Computed values

* NH2- and NH-covered beta-phase Si3N4(0001) (6.0 and 6.0 per nm², respectively), surface N atom (bonded to 2 H and 2 Si; donating 2 H bonds to N; 1.4 Å below the adsorbate-free surface's top heavy atom) beside intact adsorbed GeCl4, surface concentration Γ = 0.67 nm⁻²: HSE06 ΔSCF on r2SCAN+rVV10 geometries (remark: its lab check passed, but had no case like this; a bond of the surface opens) core-level N 1s binding energy (from the vacuum level of the adsorbate-free surface, calibrated to one measured line) 402.94 eV, core-level N 1s binding-energy shift (relative to the substrate's own line) 2.50 eV
* amorphous phase of In-Ga-Zn-O with 3:2:1 cation stoichiometry, H atom (neighbours Ga at 1.76 Å (which has 2 O), In at 2.00 Å (5 O), In at 2.35 Å (5 O); nearest O at 2.55 and 2.72 Å) at an O vacancy holding one H (charge 0; as H on metal; the missing O was bonded to 2 In and 1 Ga; nearest metals Ga at 1.9 Å, In at 2.0 Å, In at 2.3 Å, Ga at 3.3 Å and Zn at 3.4 Å): r2SCAN (remark: a learned potential made the glass; it may ionize in a larger cell; this form is never the stable one in HSE06) net s spin on the atom (in its PAW sphere) 0.021 electrons
* free pair of neutral magnesium and iron atoms, lowest state identified, spin-unrestricted SCF: scalar-relativistic r2SCAN (remark: spin-contaminated, so the true ground state's may differ) net number of unpaired spins (2.4 Å apart) 4
* amorphous phase of In-Ga-Zn-O with 1:1:2 cation stoichiometry, Zn atom (bonded to 4 O at 1.91 to 2.10 Å), quenched structure 1, no defects: LAK on r2SCAN geometries (remark: such values missed their lab check; a learned potential made the glass) quadrupole coupling C_Q of ⁶⁷Zn 24.0 MHz
* O_i defect in amorphous In-Ga oxide, cation ratio In:Ga = 1:2, site whose q = 0 relaxed structure is a peroxide, cation distances 1.97 Å (Ga) and 1.99 Å (Ga) for one O, 2.13 Å (Ga) and 2.23 Å (In) for the other: r2SCAN (remark: a learned potential made the glass; not checked against measurements, and a related check on crystals missed; the RPA puts such levels lower in energy; one site in one model) transition level below conduction band (0/-2) 0.88 eV
* Si substituting for Co at the coincidence interface of B20 CoSi(001) with Ti-terminated TiN(111), one antisite atom per 1.15 nm², matched at 6:15 surface cells, rotated by 0°, TiN strained by 1.5% and -2.4%: r2SCAN (remark: not checked against measurements; an idealized interface, with no sites tried inside the TiN; the host has moments that may be an artifact; the interface was relaxed in a higher electronic state; the conductor would break within itself first) free-surface segregation energy from a substitutional site in bulk CoSi (negative if bound) (antisite atom on the TiN fracture surface) -2.45 eV
* t-phase HfO2 (P42/nmc) with 6.25% Ni (cation-site basis) and 3.12% compensating O vacancies (O-site basis), unstressed, disorder represented by a single Hf30Ni2O62 quasirandom cell: HSE06 (remark: the same calculation in r2SCAN+rVV10 missed its lab check; the tetragonal cell is distorted, and is tetragonal only on average; functionals disagree widely) mean static permittivity (at fixed strain) 45.8, lowest principal static permittivity (at fixed strain) 18.5, middle principal static permittivity (at fixed strain) 29.5, highest principal static permittivity (at fixed strain) 89.2
* Mo(CO)4(ads) → Mo(CO)3(ads) + CO(ads) on Mo(321): harmonic transition-state theory on optB88-vdW//rev-vdW-DF2 (remark: the same calculation in rev-vdW-DF2 missed its lab check on barriers) log10 of the forward rate constant in s⁻¹ (200 °C) 6.4, log10 of the forward rate constant in s⁻¹ (300 °C) 7.4, log10 of the forward rate constant in s⁻¹ (400 °C) 8.1, log10 of the backward rate constant in s⁻¹ (300 °C, per site at unit coverages) 3.5
* single Sn atom on freestanding 1T-ZrS2 monolayer with two S vacancies at nearest sites on opposite faces: RPBE on r2SCAN+rVV10 geometries (remark: not checked against measurements; may not be converged; the empty opening is metastable; assumes that the spin changes freely) barrier to pass through the sheet from where it lands 0.96 eV
* the gas-phase dissociation YCl3(NCMe)⁻ → YCl2(NCMe) + Cl⁻, NCMe: acetonitrile: ωB97M-V//ωB97X-D3(BJ) (remark: not checked against measurements) dissociation energy at 0 K 2.95 eV
* e + WO2(NH2)2 → NH2 + WO2(NH2)+ + 2e (dissociative ionization, gas phase): ωB97M-V//ωB97X-D3(BJ) (remark: not checked against measurements) thermochemical threshold energy at 0 K 13.05 eV
* zinc-blende GaAs (space group F-43m), H on As's site, charge +2, H relaxed off the site, no free-carrier scattering, 1e20 defects/cm³: HSE06 (partly with r2SCAN force constants) + T-matrix and Boltzmann transport (remark: the same calculation in r2SCAN missed its lab check on dopants that give free carriers; the defect's scattering is probably a little low; rough, as an atom is too loosely held to be harmonic) lattice thermal conductivity at 300 K (free paths limited by boundaries to 20 nm) 4.59 W/(m K), lattice thermal conductivity at 300 K (free paths limited by boundaries to 100 nm) 7.22 W/(m K), lattice thermal conductivity at 300 K (free paths limited by boundaries to 1000 nm) 10.2 W/(m K)
* Cl⁻ formation from gaseous CHFCl2 by electron-induced ion-pair dissociation, leaving CHFCl⁺: PBE0-D3(BJ)//ωB97X-D3(BJ) (remark: not checked against measurements) thermochemical threshold energy at 0 K 8.33 eV
* fully strained (unrelaxed in-plane) epitaxial Rh layer on W(100): RPBE (remark: the same calculation in r2SCAN+rVV10 missed its lab check on wetting) energy per atom to add monolayer 1 from the unstrained bulk metal (negative if it wets) -1.30 eV, energy per atom to add monolayer 2 from the unstrained bulk metal 0.31 eV, energy per atom to add monolayer 3 from the unstrained bulk metal 0.25 eV, change in surface energy from the first monolayer, against the bulk metal -2.04 J/m², binding energy per atom of the first monolayer against free atoms (positive if bound) 6.29 eV, energy per atom to bury the first monolayer under the substrate's top layer 1.79 eV
* cleavage of the SnF(NH2)2–F bond in gas-phase SnF2(NH2)2: r2SCAN-D4//ωB97X-D3(BJ) (remark: not checked against measurements) bond dissociation energy at 0 K 4.72 eV
* adsorbate-free Ge(001)-(2×1), reaction Ge2H6(g) → Ge2H5* + H* (dissociative adsorption) at the two atoms of one dimer (bare Ge and bare Ge), A = 2.56 nm² per surface cell: transition-state theory on RPBE//r2SCAN+rVV10 (remark: r2SCAN+rVV10 missed its lab check on barriers) log10 of the rate of crossing the barrier in s⁻¹ (from the gas at 1 Torr, per free site, 300 °C) -5.6, log10 of the rate of crossing the barrier in s⁻¹ (from the gas at 1 Torr, per free site, 400 °C) -4.6, log10 of the rate of crossing the barrier in s⁻¹ (from the gas at 1 Torr, per free site, 500 °C) -3.8